CrFePtPd (Pmm2) (+3.38% shear strain between [001] and [010]) was studied in PBEsol, where its mean NN distance equals 2.622 Å, its shortest Fe–neighbor distance in the first coordination shell equals 2.620 Å and its maximum first-shell bond length around iron equals 2.698 Å.

rhombohedral Al3Pt2 (R-3m, no. 166) (using the Al3Ni2 cell parameters) was studied in PBE, where its mean NN distance equals 2.517 Å and its average distance from the Pt site to its 12 nearest neighbors equals 2.721 Å.